formula	symmetry	case	theory	remark	result
Sr3Ca5Mn8O24	Pm	-	DFT (r2SCAN)	-	compression modulus 195 GPa
TaCo₆Zn(110) slab	Fm3̄m, cubic	-	DFT (r2SCAN)	-	surface energy per unit area 2.49 J m⁻²
Sc₅Sb₃Te₁₂	C2/m, monoclinic	ISPIN = 1	r2SCAN+rVV10	-	crystallographic density Dx 5.64 g/cc; E_coh 3.90 eV atom⁻¹
RbTlI₂Br₂	Pnna, orthorhombic	start: r²SCAN	derived from DFT (r2SCAN)	-	r2SCAN mean-field band gap underlying one-shot GW 1.91 eV
VSbF₈	P1̄, triclinic	-	r2SCAN+rVV10	-	mean atomic volume 13.7 A^3/atom
CeNiAl₄	Cmcm, orthorhombic	-	DFT (r2SCAN)	-	compression modulus 88 GPa
Co6InN3	Cmmm	-	DFT (r2SCAN)	the magnetic order is undecided	maximum local magnetic moment 1.95 μ_B; saturation magnetisation μ_0M_s 0.72 T; magnitude of the spin polarisation of the Fermi-level density of states 54 %; magnetic energy difference ΔE = E_other − EFM (lowest-energy other order) 0.0 meV per magnetic atom
NiFe₂Se₃	Cmme, orthorhombic	double counting: fixed, kelvin: 600	PBEsol+DMFT at 600 K with a fixed double counting	-	magnetic-ion share of the DMFT DOS at the gap edge where that share is smaller (0 if gapless or if a wide band sets the gap) 0.00 %
CuRu₂O₆	Immm, orthorhombic	-	r2SCAN+U	-	magnetic moment per atom 0.00 Bohr magnetons per atom
Ca₂IrO₄	Pbam, orthorhombic	-	DFT (r2SCAN)	-	ΔHf -2.26 eV atom⁻¹
VB₂O₄	Cc, monoclinic	-	r2SCAN+U	-	shear modulus of elasticity 93 GPa; Young's modulus of elasticity 236 GPa
Ba₄CuN₃	C2/m, monoclinic	-	DFT (r2SCAN)	-	mean atomic volume 25.6 A^3/atom
Ca₂Ni₆AlO₁₄	P2₁/m, monoclinic	-	DFT (r2SCAN)	-	compression modulus 111 GPa
Nb₂SiO	P4/mmm, tetragonal	-	DFT (r2SCAN)	-	magnetic moment per atom 0.00 Bohr magnetons per atom
Hf₅Fe₂Cu	R3̄m, rhombohedral	-	DFT (r2SCAN)	-	crystallographic density Dx 10.79 g/cc; decomposition energy ΔEd (compound minus competing phases) 618 meV atom⁻¹; E_coh 5.16 eV atom⁻¹; total density of states (TDOS) at EF 0.68 per eV per atom
YbPaO₃	Pnma, orthorhombic	-	DFT (r2SCAN)	-	altermagnetic (AM) stabilisation energy ΔE = min(E_non-AM) − min(EAM) -0.8 meV per magnetic atom